Calculated properties

r²SCAN+rVV10 gives the ligand transfer F* + Al(C2H5)3 → C2H5* + AlF(C2H5)2, which hands C2H5 to a top Al atom (originally bonded to 2 O and 2 F) on fluorinated α-Al2O3(0001), with 10.2 F per nm² (1.37 nm² cell) (remark: the starting site has a lower form) a carbon-aluminum distance in the transition-state geometry, for the bond that forms of 1.99 angstrom, an aluminum-fluorine distance in the transition-state geometry, for the bond that forms of 1.80 angstrom, an interatomic Al-C distance in the activated complex (bond cleaved by the reaction) of 2.65 angstrom, an interatomic F-Al distance in the activated complex (bond cleaved by the reaction) of 1.80 angstrom and a lower bound on the barrier's imaginary frequency along the reaction coordinate at the transition state of 72 1/cm.